Relaxed structures from a DFT study of these cases:
- bis(cyclopentadienyl)cobalt adsorbed on a disordered RuO2 layer on Ru(0001), with 3.8 OH per nm² (a model of ruthenium's native oxide)
- the reaction CoCp2 → C10H9Co* + H* (by C-H scission, and then H2O leaves to the gas, taking the surface's OH with it; CoCp2 = bis(cyclopentadienyl)cobalt) on a disordered RuO2 layer on Ru(0001), with 3.8 OH per nm² (a model of ruthenium's native oxide)
- the reaction O-H* + CoCp2 → O-Co(C5H5)* + CpH (CoCp2 = bis(cyclopentadienyl)cobalt) on a disordered RuO2 layer on Ru(0001), with 3.8 OH per nm² (a model of ruthenium's native oxide)

They can include metastable forms and reference structures, such as a clean host or a free molecule. Learned potentials proposed many of the starting structures, and made any amorphous part.

A slab (C10CoH16O35Ru91, net moment 3.5 μB), relaxed in r2SCAN+rVV10 with the first 25 atoms held:
153
Lattice="13.485 0 0 -6.7425 11.6784 0 0 0 30" pbc="T T F"
Ru 1.348 0.779 6
Ru 4.045 0.779 6
Ru 6.742 0.779 6
Ru 9.44 0.779 6
Ru 12.136 0.779 6
Ru 0 3.114 6
Ru 2.697 3.114 6
Ru 5.394 3.114 6
Ru 8.091 3.114 6
Ru 10.788 3.114 6
Ru -1.348 5.45 6
Ru 1.348 5.45 6
Ru 4.045 5.45 6
Ru 6.742 5.45 6
Ru 9.44 5.45 6
Ru -2.697 7.786 6
Ru 0 7.786 6
Ru 2.697 7.786 6
Ru 5.394 7.786 6
Ru 8.091 7.786 6
Ru -4.045 10.121 6
Ru -1.348 10.121 6
Ru 1.348 10.121 6
Ru 4.045 10.121 6
Ru 6.742 10.121 6
Ru 5.388 1.563 8.026
Ru 1.339 3.9 8.028
Ru 4.034 3.901 8.041
Ru 9.433 3.88 8.014
Ru -2.68 6.226 8.022
Ru -0.017 6.244 8.036
Ru -4.043 8.543 8.037
Ru -1.345 8.569 8.049
Ru 1.354 8.567 8.039
Ru 6.744 8.557 8.019
Ru -5.373 10.918 8.04
Ru -2.7 10.888 8.035
Ru 0.008 1.536 8.071
Ru 8.099 1.549 8.064
Ru 10.782 1.546 8.074
Ru 2.662 1.565 8.074
Ru -1.36 3.896 8.057
Ru 6.745 3.883 8.061
Ru 2.73 6.235 8.055
Ru 5.41 6.208 8.076
Ru 8.073 6.237 8.054
Ru 4.073 8.59 8.068
Ru 0.001 10.893 8.058
Ru 2.715 10.887 8.105
Ru 5.392 10.913 8.066
Ru 9.439 5.423 10.035
Ru 1.344 5.53 10.034
Ru 6.685 0.757 10.105
Ru 4.034 0.876 10.091
Ru 5.398 3.085 10.106
Ru 8.095 3.059 10.112
Ru 10.744 3.096 10.059
Ru -0.032 3.193 10.077
Ru 2.598 3.17 10.138
Ru 6.774 5.362 10.149
Ru -2.688 7.745 10.082
Ru 5.431 7.698 10.145
Ru -0.017 7.799 10.116
Ru 2.778 7.792 10.102
Ru 8.17 7.782 10.124
Ru 1.253 10.029 10.149
Ru -3.991 10.066 10.095
Ru 6.819 10.258 10.063
Ru 12.159 0.81 10.176
Ru 9.432 0.853 10.2
Ru -1.306 5.44 10.165
Ru 4.102 5.456 10.163
Ru -1.298 10.122 10.15
Ru 1.302 0.838 10.259
Ru 4.257 10.053 10.282
O 2.618 10.771 11.386
O -0.582 4.291 11.774
O -2.678 9.903 11.823
O 8.861 2.183 11.946
O 6.59 0.578 12.028
O 3.982 1.329 11.959
O 9.501 5.138 11.955
O 1.185 6.116 12.004
O 5.702 7.397 12.05
O 2.241 3.492 12.114
O 8.469 7.666 12.123
O 2.999 7.964 12.08
O 11.899 1.097 12.199
Ru 6.832 8.927 12.246
O 5.097 9.973 12.241
O 1.301 1.053 12.287
Ru 4.116 3.296 12.33
O 6.88 4.811 12.294
Ru -3.912 11.508 12.301
O 4.161 5.304 12.413
Ru 6.548 11.368 12.376
Ru 6.845 2.485 12.462
Ru -2.985 8.057 12.631
Ru -2.152 5.527 12.708
Ru -0.272 7.52 12.696
Ru 1.713 9.381 12.674
Ru -0.779 10.434 12.766
O -5.369 10.259 12.916
Ru 0.854 4.577 13.158
O 10.976 3.679 13.266
Ru 8.252 5.884 13.258
Ru 2.663 6.461 13.262
Ru 5.79 5.999 13.494
O 5.306 2.728 13.573
O -1.432 8.728 13.622
Ru 12.044 2.108 13.792
Ru 9.29 2.799 13.761
O -0.549 5.85 13.802
O -3.392 6.562 13.825
O 1.309 7.849 13.843
O 0.786 10.575 13.803
O -2.34 11.358 13.84
H 4.691 0.607 13.881
O 0.103 3.04 14.043
H 7.737 0.775 14.106
O 7.628 1.74 14.247
O 7.139 7.072 14.331
O 12.878 0.28 14.425
O 8.427 4.309 14.355
H 2.226 1.644 14.485
O 4.276 6.982 14.454
O 2.239 4.946 14.649
H 5.383 11.423 14.709
O 10.538 1.95 14.883
H -4.569 10.176 14.931
H 6.439 4.211 15.007
O 5.687 4.825 15.009
H 4.214 6.519 15.302
H 1.758 5.33 15.394
C 2.412 1.815 15.537
H 4.641 1.927 15.698
C -4.333 10.267 15.982
H -2.11 10.324 16.001
C 3.675 1.951 16.18
H 0.342 1.767 16.341
C 1.396 1.894 16.531
C -3.032 10.348 16.559
Co 2.647 0.362 16.949
H 7.126 10.444 16.888
C -5.29 10.41 17.025
C 3.441 2.114 17.576
C 2.03 2.083 17.794
C -3.187 10.544 17.962
H 4.201 2.21 18.335
C -4.584 10.583 18.253
H -2.387 10.684 18.673
H 1.534 2.143 18.751
H -5.026 10.759 19.221

A slab (C10CoH16O35Ru91, net moment 5.2 μB), relaxed in r2SCAN+rVV10 with the first 25 atoms held:
153
Lattice="13.485 0 0 -6.7425 11.6784 0 0 0 30" pbc="T T F"
Ru 1.348 0.779 6
Ru 4.045 0.779 6
Ru 6.742 0.779 6
Ru 9.44 0.779 6
Ru 12.136 0.779 6
Ru 0 3.114 6
Ru 2.697 3.114 6
Ru 5.394 3.114 6
Ru 8.091 3.114 6
Ru 10.788 3.114 6
Ru -1.348 5.45 6
Ru 1.348 5.45 6
Ru 4.045 5.45 6
Ru 6.742 5.45 6
Ru 9.44 5.45 6
Ru -2.697 7.786 6
Ru 0 7.786 6
Ru 2.697 7.786 6
Ru 5.394 7.786 6
Ru 8.091 7.786 6
Ru -4.045 10.121 6
Ru -1.348 10.121 6
Ru 1.348 10.121 6
Ru 4.045 10.121 6
Ru 6.742 10.121 6
Ru 5.388 1.562 8.028
Ru 1.339 3.898 8.03
Ru 4.04 3.903 8.046
Ru 6.74 3.883 8.038
Ru 9.431 3.881 8.021
Ru -2.677 6.221 8.027
Ru -0.022 6.242 8.041
Ru -4.043 8.545 8.043
Ru -1.346 8.569 8.047
Ru 1.353 8.563 8.032
Ru 6.745 8.559 8.022
Ru -5.372 10.916 8.037
Ru -2.703 10.89 8.037
Ru 0.005 1.544 8.07
Ru 10.786 1.533 8.077
Ru 2.673 1.569 8.071
Ru 8.102 1.553 8.069
Ru -1.357 3.896 8.064
Ru 2.73 6.237 8.051
Ru 5.411 6.214 8.069
Ru 8.08 6.238 8.051
Ru 4.075 8.591 8.07
Ru -0.003 10.894 8.053
Ru 2.718 10.884 8.091
Ru 5.398 10.909 8.061
Ru 9.444 5.421 10.043
Ru 1.348 5.521 10.031
Ru 6.684 0.747 10.103
Ru 4.044 0.863 10.099
Ru 8.122 3.048 10.135
Ru 5.372 3.092 10.105
Ru 10.74 3.082 10.062
Ru -0.027 3.184 10.085
Ru 2.626 3.176 10.136
Ru 6.781 5.358 10.13
Ru -2.69 7.73 10.087
Ru 5.429 7.699 10.15
Ru -0.015 7.798 10.115
Ru 2.777 7.794 10.101
Ru 8.167 7.778 10.131
Ru 1.251 10.03 10.129
Ru -3.985 10.06 10.109
Ru -1.302 10.136 10.147
Ru 6.833 10.257 10.068
Ru 1.322 0.837 10.191
Ru 12.18 0.822 10.205
Ru 9.424 0.857 10.213
Ru -1.299 5.449 10.2
Ru 4.106 5.455 10.154
Ru 4.248 10.055 10.281
O 2.596 10.757 11.382
O 8.892 2.225 11.822
O -0.655 4.255 11.793
O -2.771 9.85 11.832
O 6.585 0.543 12.025
O 4.006 1.283 11.982
O 9.549 5.093 11.967
O 1.196 6.049 11.996
O 11.936 1.135 12.133
O 2.285 3.452 12.116
O 5.677 7.408 12.057
O 8.448 7.648 12.134
O 2.994 7.931 12.075
O 1.293 1.017 12.213
O 6.868 4.866 12.203
Ru 6.817 8.941 12.239
O 5.064 9.969 12.239
Ru 4.164 3.229 12.374
O 4.175 5.264 12.391
Ru 6.48 11.4 12.37
Ru -3.937 11.504 12.352
Ru 6.95 2.381 12.474
Ru -3.005 8.003 12.635
Ru 1.672 9.337 12.626
Ru -0.27 7.449 12.665
Ru -2.147 5.483 12.779
Ru -0.842 10.416 12.763
O -5.435 10.279 12.925
Ru 0.865 4.499 13.152
Ru 8.251 5.832 13.225
Ru 2.675 6.416 13.244
Ru 5.794 5.988 13.463
O 5.428 2.688 13.559
O -1.425 8.674 13.571
O 11.027 3.79 13.693
O 0.745 10.549 13.74
O -0.494 5.822 13.814
O 1.292 7.811 13.806
O -3.411 6.533 13.853
O -2.458 11.245 13.87
O 0.144 3.003 13.969
H 4.55 0.469 14.108
H 7.905 0.693 14.143
Ru 12.002 2.12 14.097
Ru 9.535 2.689 14.162
O 8.337 4.165 14.177
H 3.6 9.935 14.169
O 7.795 1.659 14.27
O 7.172 6.999 14.333
O 13.112 0.413 14.385
O 4.279 6.953 14.441
O 10.467 0.957 14.537
O 2.296 4.859 14.586
H 6.371 4.141 14.94
O 5.674 4.815 14.968
H 5.851 11.511 14.963
H 4.222 6.485 15.288
C 3.561 9.968 15.252
H 1.847 5.186 15.377
H 5.728 9.681 15.732
H 1.398 10.24 15.73
C 11.633 2.654 16.075
C 10.124 2.904 16.124
C 4.726 9.916 16.063
C 2.416 10.175 16.074
Co 10.49 0.113 16.261
H -1.219 3.528 16.251
H 9.804 3.914 16.391
C 11.85 1.527 17.014
C 9.599 1.847 17.037
H -0.648 1.18 17.293
H 8.56 1.798 17.337
C 4.307 10.157 17.397
C 2.884 10.303 17.402
C 10.681 1.33 17.795
H 4.954 10.231 18.258
H 2.276 10.514 18.268
H 10.615 0.818 18.745

A slab (C10CoH16O35Ru91, net moment 3.5 μB), relaxed in r2SCAN+rVV10 with the first 25 atoms held:
153
Lattice="13.485 0 0 -6.7425 11.6784 0 0 0 30" pbc="T T F"
Ru 1.348 0.779 6
Ru 4.045 0.779 6
Ru 6.742 0.779 6
Ru 9.44 0.779 6
Ru 12.136 0.779 6
Ru 0 3.114 6
Ru 2.697 3.114 6
Ru 5.394 3.114 6
Ru 8.091 3.114 6
Ru 10.788 3.114 6
Ru -1.348 5.45 6
Ru 1.348 5.45 6
Ru 4.045 5.45 6
Ru 6.742 5.45 6
Ru 9.44 5.45 6
Ru -2.697 7.786 6
Ru 0 7.786 6
Ru 2.697 7.786 6
Ru 5.394 7.786 6
Ru 8.091 7.786 6
Ru -4.045 10.121 6
Ru -1.348 10.121 6
Ru 1.348 10.121 6
Ru 4.045 10.121 6
Ru 6.742 10.121 6
Ru 5.387 1.563 8.026
Ru 1.339 3.9 8.028
Ru 4.034 3.901 8.041
Ru 9.433 3.88 8.015
Ru -2.68 6.226 8.022
Ru -0.017 6.244 8.036
Ru -4.043 8.544 8.037
Ru -1.345 8.569 8.048
Ru 1.354 8.566 8.039
Ru 6.744 8.557 8.019
Ru -5.373 10.918 8.04
Ru -2.701 10.888 8.035
Ru 0.008 1.537 8.071
Ru 8.099 1.549 8.064
Ru 10.782 1.545 8.074
Ru 2.663 1.565 8.074
Ru -1.36 3.896 8.057
Ru 6.745 3.883 8.061
Ru 2.73 6.236 8.056
Ru 5.41 6.208 8.076
Ru 8.073 6.237 8.054
Ru 4.073 8.59 8.068
Ru 0.001 10.893 8.058
Ru 2.715 10.887 8.104
Ru 5.392 10.913 8.066
Ru 9.439 5.423 10.036
Ru 1.344 5.53 10.034
Ru 6.685 0.757 10.105
Ru 4.035 0.876 10.091
Ru 5.396 3.086 10.106
Ru 8.096 3.06 10.113
Ru 10.744 3.095 10.059
Ru -0.032 3.192 10.077
Ru 2.599 3.17 10.138
Ru 6.774 5.361 10.149
Ru -2.688 7.745 10.082
Ru 5.431 7.697 10.146
Ru -0.017 7.799 10.116
Ru 2.778 7.792 10.103
Ru 8.169 7.782 10.124
Ru 1.253 10.029 10.149
Ru -3.991 10.065 10.096
Ru 6.82 10.257 10.064
Ru 12.159 0.809 10.176
Ru 9.432 0.852 10.2
Ru -1.305 5.44 10.165
Ru 4.103 5.455 10.163
Ru -1.298 10.123 10.15
Ru 1.302 0.838 10.255
Ru 4.257 10.052 10.282
O 2.618 10.771 11.385
O -0.581 4.291 11.773
O -2.682 9.902 11.824
O 8.858 2.184 11.946
O 6.589 0.578 12.028
O 3.982 1.329 11.959
O 9.5 5.138 11.955
O 1.186 6.116 12.004
O 5.701 7.396 12.05
O 2.242 3.491 12.114
O 8.467 7.666 12.123
O 3 7.963 12.081
O 11.897 1.096 12.2
Ru 6.83 8.926 12.246
O 5.095 9.972 12.241
O 1.299 1.053 12.283
Ru 4.117 3.295 12.331
O 6.88 4.81 12.295
Ru -3.913 11.509 12.302
O 4.162 5.303 12.413
Ru 6.546 11.367 12.375
Ru 6.844 2.484 12.463
Ru -2.987 8.056 12.631
Ru -2.151 5.527 12.708
Ru -0.272 7.519 12.697
Ru 1.714 9.38 12.673
Ru -0.78 10.434 12.766
O -5.371 10.26 12.914
Ru 0.855 4.577 13.158
O 10.977 3.676 13.259
Ru 8.252 5.883 13.259
Ru 2.664 6.459 13.263
Ru 5.791 5.998 13.495
O 5.305 2.726 13.576
O -1.433 8.728 13.62
Ru 12.047 2.109 13.792
Ru 9.293 2.798 13.761
O -0.548 5.849 13.801
O -3.391 6.561 13.825
O 1.31 7.848 13.843
O 0.787 10.574 13.801
O -2.34 11.357 13.84
H 4.69 0.606 13.884
O 0.104 3.041 14.046
H 7.738 0.775 14.104
O 7.629 1.74 14.247
O 7.14 7.071 14.332
O 12.881 0.281 14.427
O 8.429 4.309 14.354
H 2.208 1.629 14.49
O 4.277 6.98 14.454
O 2.243 4.942 14.648
H 5.383 11.427 14.71
O 10.543 1.959 14.888
H -4.517 10.155 14.912
H 6.439 4.209 15.007
O 5.689 4.825 15.01
H 4.215 6.515 15.302
H 1.765 5.322 15.397
C 2.395 1.795 15.542
H 4.623 1.923 15.7
C -4.302 10.243 15.967
H -2.081 10.32 16.03
C 3.658 1.937 16.184
H 0.327 1.729 16.35
C 1.38 1.863 16.539
C -3.015 10.334 16.57
H 7.137 10.397 16.833
Co 2.641 0.336 16.947
C -5.281 10.372 16.992
C 3.425 2.091 17.581
C 2.015 2.049 17.802
C -3.198 10.521 17.97
C -4.601 10.546 18.234
H 4.187 2.188 18.338
H -2.414 10.665 18.698
H 1.521 2.101 18.76
H -5.064 10.713 19.194

A slab (C10CoH16O35Ru91, net moment 3.4 μB), relaxed in r2SCAN+rVV10 with the first 25 atoms held:
153
Lattice="13.485 0 0 -6.7425 11.6784 0 0 0 30" pbc="T T F"
Ru 1.348 0.779 6
Ru 4.045 0.779 6
Ru 6.742 0.779 6
Ru 9.44 0.779 6
Ru 12.136 0.779 6
Ru 0 3.114 6
Ru 2.697 3.114 6
Ru 5.394 3.114 6
Ru 8.091 3.114 6
Ru 10.788 3.114 6
Ru -1.348 5.45 6
Ru 1.348 5.45 6
Ru 4.045 5.45 6
Ru 6.742 5.45 6
Ru 9.44 5.45 6
Ru -2.697 7.786 6
Ru 0 7.786 6
Ru 2.697 7.786 6
Ru 5.394 7.786 6
Ru 8.091 7.786 6
Ru -4.045 10.121 6
Ru -1.348 10.121 6
Ru 1.348 10.121 6
Ru 4.045 10.121 6
Ru 6.742 10.121 6
Ru 5.389 1.562 8.03
Ru 1.338 3.898 8.023
Ru 4.036 3.902 8.04
Ru 9.433 3.878 8.013
Ru -2.681 6.226 8.021
Ru -0.019 6.246 8.03
Ru -4.043 8.546 8.041
Ru -1.347 8.57 8.05
Ru 1.355 8.567 8.037
Ru 6.742 8.56 8.02
Ru -5.374 10.915 8.041
Ru -2.701 10.888 8.038
Ru 0.002 1.538 8.066
Ru 8.099 1.548 8.067
Ru 10.783 1.543 8.074
Ru 2.668 1.567 8.069
Ru -1.361 3.894 8.056
Ru 6.745 3.882 8.061
Ru 2.732 6.238 8.052
Ru 5.411 6.211 8.076
Ru 8.073 6.237 8.052
Ru 4.074 8.59 8.072
Ru 0.001 10.893 8.061
Ru 2.714 10.886 8.104
Ru 5.393 10.913 8.073
Ru 9.436 5.421 10.032
Ru 1.344 5.527 10.021
Ru 6.686 0.755 10.114
Ru 4.036 0.87 10.093
Ru 5.387 3.088 10.109
Ru 8.1 3.06 10.115
Ru 10.743 3.091 10.058
Ru -0.03 3.188 10.072
Ru 2.606 3.171 10.133
Ru 6.774 5.361 10.145
Ru -2.69 7.738 10.089
Ru -0.018 7.798 10.111
Ru 2.776 7.792 10.105
Ru 8.163 7.78 10.123
Ru 1.25 10.028 10.15
Ru -3.992 10.064 10.105
Ru 6.823 10.256 10.073
Ru 1.313 0.835 10.199
Ru 9.433 0.847 10.204
Ru 12.166 0.81 10.194
Ru -1.304 5.44 10.154
Ru 4.103 5.452 10.157
Ru 5.423 7.693 10.156
Ru -1.299 10.129 10.153
Ru 4.249 10.052 10.291
O 2.6 10.764 11.4
O -0.586 4.278 11.76
O -2.722 9.898 11.825
O 8.875 2.17 11.946
O 6.585 0.563 12.037
O 3.991 1.298 11.97
O 9.489 5.137 11.951
O 1.174 6.103 11.976
O 2.245 3.464 12.101
O 5.672 7.389 12.068
O 8.442 7.664 12.126
O 2.979 7.947 12.087
O 1.284 1.007 12.235
O 11.881 1.096 12.225
Ru 6.81 8.923 12.248
Ru 4.117 3.256 12.345
O 6.886 4.817 12.273
O 5.064 9.956 12.253
Ru -3.924 11.507 12.345
O 4.155 5.273 12.403
Ru 6.517 11.353 12.391
Ru 6.859 2.459 12.462
Ru -3.012 8.056 12.629
Ru -2.165 5.531 12.694
Ru -0.297 7.494 12.666
Ru 1.672 9.366 12.686
Ru -0.824 10.437 12.784
O -5.407 10.25 12.93
Ru 0.854 4.56 13.135
O 10.984 3.694 13.248
Ru 2.638 6.42 13.246
Ru 8.245 5.884 13.256
Ru 5.785 5.96 13.485
O 5.331 2.718 13.565
O -1.446 8.704 13.598
Ru 12.078 2.152 13.798
Ru 9.317 2.807 13.76
O -0.552 5.828 13.78
O -3.401 6.556 13.822
O 1.259 7.804 13.825
O 0.727 10.556 13.821
O -2.448 11.281 13.873
O 0.146 3.043 14.04
H 4.556 0.511 14.093
H 7.74 0.765 14.103
H 3.914 8.92 14.101
O 7.661 1.732 14.247
O 8.419 4.304 14.338
O 7.111 7.05 14.346
H 3.817 11.554 14.32
O 13.025 0.401 14.408
O 4.244 6.801 14.523
O 2.234 4.904 14.626
O 10.584 2.043 14.927
C 3.386 9.455 14.873
H 5.634 11.529 14.861
H 6.425 4.136 15
O 5.707 4.788 15.005
C 3.412 10.863 15.038
H 4.177 6.132 15.226
H 1.731 5.25 15.375
H 6.921 9.763 15.402
C 2.738 8.901 16.018
H 2.589 7.851 16.206
C 6.395 9.722 16.346
C 2.789 11.193 16.272
H 5.873 7.57 16.48
Co 4.368 9.926 16.601
H 9.429 0.512 16.669
C 5.842 8.552 16.931
C 2.361 9.975 16.873
H 13.102 0.181 16.996
C 6.099 10.831 17.197
H 1.874 9.879 17.832
C 5.203 8.933 18.148
C 5.367 10.342 18.316
H 4.653 8.278 18.806
H 4.965 10.938 19.12

A slab (C10CoH16O35Ru91, net moment 3.6 μB), relaxed in r2SCAN+rVV10 with the first 25 atoms held:
153
Lattice="13.485 0 0 -6.7425 11.6784 0 0 0 30" pbc="T T F"
Ru 1.348 0.779 6
Ru 4.045 0.779 6
Ru 6.742 0.779 6
Ru 9.44 0.779 6
Ru 12.136 0.779 6
Ru 0 3.114 6
Ru 2.697 3.114 6
Ru 5.394 3.114 6
Ru 8.091 3.114 6
Ru 10.788 3.114 6
Ru -1.348 5.45 6
Ru 1.348 5.45 6
Ru 4.045 5.45 6
Ru 6.742 5.45 6
Ru 9.44 5.45 6
Ru -2.697 7.786 6
Ru 0 7.786 6
Ru 2.697 7.786 6
Ru 5.394 7.786 6
Ru 8.091 7.786 6
Ru -4.045 10.121 6
Ru -1.348 10.121 6
Ru 1.348 10.121 6
Ru 4.045 10.121 6
Ru 6.742 10.121 6
Ru 5.388 1.562 8.029
Ru 1.339 3.9 8.027
Ru 4.035 3.901 8.041
Ru 9.432 3.88 8.013
Ru -2.68 6.225 8.022
Ru -0.017 6.244 8.035
Ru -4.043 8.546 8.037
Ru -1.344 8.571 8.048
Ru 1.355 8.567 8.037
Ru 6.743 8.558 8.017
Ru -5.372 10.917 8.04
Ru -2.701 10.889 8.038
Ru 0.007 1.536 8.07
Ru 8.099 1.548 8.066
Ru 10.782 1.544 8.072
Ru 2.664 1.565 8.074
Ru -1.359 3.895 8.057
Ru 6.745 3.882 8.062
Ru 2.729 6.236 8.054
Ru 5.41 6.208 8.076
Ru 8.073 6.237 8.053
Ru 4.073 8.59 8.068
Ru 0 10.893 8.059
Ru 2.713 10.887 8.104
Ru 5.391 10.914 8.067
Ru 9.439 5.42 10.032
Ru 1.344 5.528 10.032
Ru 6.686 0.756 10.11
Ru 4.036 0.873 10.096
Ru 5.39 3.087 10.109
Ru 8.096 3.06 10.112
Ru 10.741 3.094 10.055
Ru -0.032 3.19 10.076
Ru 2.602 3.169 10.138
Ru 6.774 5.361 10.148
Ru -2.688 7.744 10.078
Ru 5.429 7.696 10.147
Ru -0.017 7.798 10.115
Ru 2.776 7.792 10.102
Ru 8.167 7.783 10.122
Ru 1.251 10.028 10.15
Ru -3.993 10.069 10.103
Ru 6.819 10.255 10.062
Ru 1.305 0.832 10.243
Ru 12.162 0.811 10.18
Ru 9.433 0.851 10.201
Ru -1.305 5.439 10.164
Ru 4.102 5.455 10.161
Ru -1.3 10.124 10.154
Ru 4.253 10.053 10.283
O 2.61 10.769 11.389
O -0.586 4.272 11.777
O -2.679 9.911 11.831
O 6.589 0.572 12.035
O 3.988 1.311 11.97
O 8.879 2.185 11.951
O 9.508 5.109 11.95
O 1.19 6.095 12.004
O 2.244 3.478 12.11
O 5.698 7.39 12.051
O 8.462 7.665 12.122
O 2.989 7.961 12.078
O 11.893 1.11 12.204
Ru 6.819 8.929 12.24
O 5.082 9.966 12.239
O 1.289 1.039 12.27
Ru 4.115 3.275 12.344
O 6.882 4.799 12.291
Ru -3.923 11.51 12.327
O 4.163 5.292 12.413
Ru 6.529 11.369 12.377
Ru 6.856 2.476 12.461
Ru -2.98 8.057 12.609
Ru -2.146 5.506 12.7
Ru -0.259 7.498 12.677
Ru 1.703 9.38 12.676
Ru -0.787 10.449 12.787
O -5.394 10.261 12.917
Ru 0.861 4.553 13.159
Ru 8.256 5.87 13.243
O 10.997 3.692 13.331
Ru 2.668 6.453 13.258
Ru 5.79 5.989 13.491
O 5.326 2.732 13.569
O -1.424 8.712 13.606
Ru 12.061 2.098 13.816
Ru 9.307 2.79 13.772
O -0.542 5.839 13.802
O -3.391 6.558 13.804
O 1.304 7.837 13.84
O 0.779 10.564 13.818
O -2.38 11.327 13.884
H 4.625 0.574 14.026
O 0.12 3.017 14.047
H 7.743 0.769 14.106
O 7.643 1.736 14.239
O 7.141 7.053 14.337
O 12.87 0.268 14.399
O 8.438 4.305 14.368
O 4.28 6.969 14.46
O 2.266 4.923 14.625
H -4.645 8.709 14.736
H 5.395 11.411 14.729
O 10.536 1.922 14.893
H 6.345 4.132 14.985
O 5.683 4.839 15.021
H 4.209 6.467 15.285
H 1.803 5.273 15.397
H -1.65 7.115 15.51
C -4.611 9.039 15.761
H -2.822 10.357 15.803
H 9.666 5.607 15.997
C -3.645 9.905 16.342
C -2.1 6.954 16.478
H 7.182 7.896 16.623
C -3.249 6.15 16.738
C 7.979 8.607 16.778
Co -3.603 8.088 17.253
C -1.703 7.564 17.702
C -3.946 10.018 17.731
H -0.896 8.271 17.817
C -5.097 9.216 18.002
C -3.56 6.265 18.124
H -3.376 10.574 18.459
H 9.079 5.811 18.617
C -2.606 7.14 18.724
H 7.939 9.06 18.971
H -2.598 7.463 19.754

A slab (C10CoH16O35Ru91, net moment 3.7 μB), relaxed in r2SCAN+rVV10 with the first 25 atoms held:
153
Lattice="13.485 0 0 -6.7425 11.6784 0 0 0 30" pbc="T T F"
Ru 1.348 0.779 6
Ru 4.045 0.779 6
Ru 6.742 0.779 6
Ru 9.44 0.779 6
Ru 12.136 0.779 6
Ru 0 3.114 6
Ru 2.697 3.114 6
Ru 5.394 3.114 6
Ru 8.091 3.114 6
Ru 10.788 3.114 6
Ru -1.348 5.45 6
Ru 1.348 5.45 6
Ru 4.045 5.45 6
Ru 6.742 5.45 6
Ru 9.44 5.45 6
Ru -2.697 7.786 6
Ru 0 7.786 6
Ru 2.697 7.786 6
Ru 5.394 7.786 6
Ru 8.091 7.786 6
Ru -4.045 10.121 6
Ru -1.348 10.121 6
Ru 1.348 10.121 6
Ru 4.045 10.121 6
Ru 6.742 10.121 6
Ru 5.386 1.562 8.027
Ru 1.339 3.9 8.027
Ru 4.033 3.9 8.04
Ru 9.433 3.88 8.014
Ru -2.68 6.226 8.022
Ru -0.017 6.244 8.035
Ru -4.043 8.544 8.04
Ru -1.346 8.569 8.049
Ru 1.354 8.567 8.037
Ru 6.745 8.557 8.019
Ru -5.373 10.918 8.039
Ru -2.701 10.889 8.037
Ru 0.009 1.536 8.071
Ru 8.099 1.549 8.064
Ru 10.782 1.546 8.073
Ru 2.663 1.565 8.075
Ru -1.36 3.896 8.057
Ru 6.746 3.883 8.061
Ru 2.73 6.235 8.054
Ru 5.41 6.208 8.076
Ru 8.074 6.237 8.054
Ru 4.074 8.589 8.066
Ru 0.001 10.893 8.058
Ru 2.715 10.887 8.103
Ru 5.393 10.913 8.067
Ru 9.439 5.423 10.036
Ru 1.345 5.53 10.032
Ru 6.684 0.756 10.105
Ru 4.035 0.874 10.096
Ru 5.398 3.086 10.103
Ru 8.095 3.059 10.112
Ru 10.743 3.095 10.058
Ru -0.032 3.192 10.076
Ru 2.597 3.168 10.141
Ru 6.773 5.361 10.148
Ru -2.689 7.741 10.086
Ru 5.432 7.697 10.145
Ru -0.017 7.8 10.114
Ru 2.778 7.792 10.098
Ru 8.168 7.782 10.127
Ru 1.254 10.03 10.148
Ru -3.985 10.063 10.102
Ru -1.296 10.126 10.15
Ru 6.823 10.256 10.064
Ru 12.159 0.809 10.173
Ru 9.433 0.853 10.199
Ru -1.305 5.44 10.164
Ru 4.102 5.455 10.162
Ru 1.303 0.838 10.257
Ru 4.259 10.052 10.28
O 2.62 10.771 11.383
O -0.581 4.292 11.773
O -2.702 9.895 11.821
O 8.866 2.177 11.944
O 6.587 0.575 12.028
O 3.986 1.322 11.968
O 9.496 5.135 11.955
O 1.184 6.122 12
O 5.705 7.395 12.049
O 2.238 3.492 12.118
O 8.461 7.664 12.127
O 3.002 7.964 12.072
O 11.894 1.096 12.195
Ru 6.832 8.929 12.249
O 5.094 9.972 12.24
O 1.297 1.05 12.285
Ru 4.115 3.294 12.325
O 6.876 4.811 12.291
Ru -3.913 11.51 12.325
O 4.157 5.304 12.411
Ru 6.543 11.367 12.374
Ru 6.848 2.479 12.456
Ru -2.995 8.054 12.635
Ru -2.157 5.527 12.708
Ru -0.275 7.527 12.689
Ru 1.718 9.385 12.669
Ru -0.783 10.43 12.77
O -5.38 10.263 12.928
Ru 0.842 4.59 13.157
O 10.97 3.682 13.272
Ru 8.245 5.879 13.26
Ru 2.661 6.469 13.256
Ru 5.783 5.999 13.491
O 5.318 2.741 13.559
O -1.437 8.722 13.614
Ru 12.029 2.103 13.79
Ru 9.285 2.797 13.761
O -0.554 5.857 13.804
O -3.397 6.555 13.827
O 1.309 7.853 13.836
O 0.788 10.576 13.793
O -2.343 11.306 13.851
H 4.677 0.548 13.989
O 0.088 3.041 14.038
H 7.731 0.772 14.106
O 7.626 1.738 14.242
O 7.133 7.057 14.338
O 12.836 0.263 14.421
H 2.036 2.229 14.372
O 8.417 4.305 14.355
O 4.276 6.999 14.44
O 2.198 4.999 14.689
H 5.334 11.398 14.674
O 10.531 1.95 14.892
H 6.409 4.209 15.021
O 5.658 4.824 15.018
C 2.599 1.746 15.156
H 4.217 6.561 15.301
H -5.228 11.485 15.328
H 1.694 5.471 15.365
C 2.312 0.449 15.676
H 4.082 3.302 15.781
C 3.658 2.315 15.923
H 0.263 3.783 16.263
C 3.194 0.213 16.768
H -0.634 1.342 16.833
C 4.024 1.364 16.922
Co 2.066 1.86 17.098
C 0.553 3.207 17.128
C 0.071 1.9 17.431
H -3.535 11.011 17.391
H 4.774 1.508 17.684
C 1.55 3.545 18.089
H 2.143 4.446 18.098
C 0.767 1.432 18.585
H 0.659 0.459 19.037
C 1.683 2.449 18.993
H 2.384 2.381 19.81
